Calculated properties

* CaYPt2P2 [P-3m1]: DFT-r2SCAN width of hyperbolic range 0.35 eV, mean interband ε2 from 800 to 2500 nm 25
* K3Ag2MnCl8 [P-3m1]: r2SCAN+U+rVV10 site moments (Ag) -0.09 μB, site moments (Mn) 4.11 μB
* LaCu₂GeN [Cmcm, no. 63]: DFT-r2SCAN permittivity at 633 nm (ε1) -1.5, permittivity at 633 nm (ε2) 8.8
* InAlI4 [P21/m]: r2SCAN+rVV10 electron density of states mass 2.2 m_e, effective density of conduction states at 300 K 8.1e+19 per cm³, distance to the next conduction band 0.12 eV, hole mass 1.1 m_e, hole density of states mass 1.2 m_e, effective density of valence states at 300 K 3.2e+19 per cm³